Simulation summary

| compound | space group | case | method | result | observed |
|---|---|---|---|---|---|
| Ba$_4$SbTe$_2$Br | I4/mmm, #139 | - | WC | computed minimum direct band gap 0.477 eV | - |
| NaGaCl3Br | Cm | -3.6% uniaxial strain along [010] | HSE06 | computed minimum direct band gap 5.328 eV | - |
| AlB$_3$As$_4$ | R3m, #160 | ε_[1$\bar{1}$00] = +2%, uniaxial | r2SCAN | strain-induced change in total energy 4.249 meV atom⁻¹; uniaxial stress σ (positive in tension) 4.286 GPa | - |
| simple cubic Bi | - | - | rev-vdW-DF2 | computed electronic band gap 0.00 eV | Bi (phase not stated): band gap = 0.8 eV (monolayer, planar honeycomb bonded to SiC(0001), topologically nontrivial gap) |